4H-SiC (space group P63mc), Cl on C's site, 4H polytype, hexagonal (h) C site, charge -1, no free-carrier scattering, 1e20 defects/cm³; r2SCAN + T-matrix and Boltzmann transport (remark: this method missed its lab check on dopants that give free carriers; the defect's scattering is probably a little low); mean defect scattering rate of 2 THz phonons: 0.19 ns⁻¹; mean defect scattering rate of 3 THz phonons: 1.2 ns⁻¹; mean defect scattering rate of 4 THz phonons: 5.4 ns⁻¹; mean defect scattering rate of 6 THz phonons: 110 ns⁻¹; mean defect scattering rate of 8 THz phonons: 180 ns⁻¹; mean defect scattering rate of 12 THz phonons: 130 ns⁻¹
beta-Ga₂O₃, Mn atom occupying a Ga lattice site, octahedral Ga site, neutral, 4 unpaired electrons, 1e20 defects/cm³; r2SCAN + T-matrix and Boltzmann transport (remark: this method missed its lab check; leaves out scattering by the defect's spin or reorientation); mean defect scattering rate of 1.5 THz phonons: 3.4 ns⁻¹; mean defect scattering rate of 2 THz phonons: 13 ns⁻¹; mean defect scattering rate of 3 THz phonons: 28 ns⁻¹; mean defect scattering rate of 4 THz phonons: 22 ns⁻¹; mean defect scattering rate of 6 THz phonons: 24 ns⁻¹
β-Si₃N₄, S atom occupying a N lattice site, 2c (on the threefold axis) N site, charge -1, no free-carrier scattering, 1e20 defects/cm³; PBEsol (partly with r2SCAN force constants) + T-matrix and Boltzmann transport (remark: the same calculation in r2SCAN missed its lab check on dopants that give free carriers; the defect's scattering is probably a little low; this method makes the pure crystal's conductivity far too high); mean defect scattering rate of 2 THz phonons: 0.84 ns⁻¹; mean defect scattering rate of 3 THz phonons: 8.7 ns⁻¹; mean defect scattering rate of 4 THz phonons: 15 ns⁻¹; mean defect scattering rate of 6 THz phonons: 200 ns⁻¹; mean defect scattering rate of 8 THz phonons: 160 ns⁻¹; mean defect scattering rate of 12 THz phonons: 150 ns⁻¹
rutile SnO2 (space group P42/mnm), As on O's site, charge +3, As relaxed off the site, like an interstitial beside a vacancy, no free-carrier scattering, 1e20 defects/cm³; HSE06 (partly with r2SCAN force constants) + T-matrix and Boltzmann transport (remark: the same calculation in r2SCAN missed its lab check on dopants that give free carriers; the defect's scattering is probably a little low); mean defect scattering rate of 1.5 THz phonons: 16 ns⁻¹; mean defect scattering rate of 2 THz phonons: 170 ns⁻¹; mean defect scattering rate of 3 THz phonons: 200 ns⁻¹; mean defect scattering rate of 4 THz phonons: 160 ns⁻¹; mean defect scattering rate of 6 THz phonons: 180 ns⁻¹; mean defect scattering rate of 8 THz phonons: 180 ns⁻¹
wurtzite InN (space group P63mc), Ti on In's site, charge +1, no free-carrier scattering, 1e20 defects/cm³; HSE06 (partly with r2SCAN force constants) + T-matrix and Boltzmann transport (remark: the same calculation in r2SCAN missed its lab check on dopants that give free carriers; the defect's scattering is probably a little low; from a small supercell, whose images affect the defect strongly); mean defect scattering rate of 0.5 THz phonons: 0.0083 ns⁻¹; mean defect scattering rate of 1 THz phonons: 0.14 ns⁻¹; mean defect scattering rate of 1.5 THz phonons: 0.81 ns⁻¹; mean defect scattering rate of 2 THz phonons: 2.9 ns⁻¹; mean defect scattering rate of 3 THz phonons: 25 ns⁻¹; mean defect scattering rate of 4 THz phonons: 51 ns⁻¹